First-principles data

compound, space group, functional, remark, alloy formation enthalpy from the I4/mmm parent compounds Na₃GaI₄ and Li₃GaI₄ [meV per atom]
Na2LiGaI4, I4/mmm, r²SCAN, doubtful: the cell and its end members may not have kept one structure, 2.170
GaI₄Li₂Na, I4/mmm, HSE03, doubtful: it includes the strain energy of another functional's geometry, 16.67